DFT results

r2SCAN meta-GGA run on ScCo2Si2 (space group I4/mmm) finished: enthalpy of formation = -0.7 eV per atom
r2SCAN+rVV10 run on sulvanite-type Cu3VTe4 (space group P-43m), (100) surface finished: ionisation energy = 4.4 eV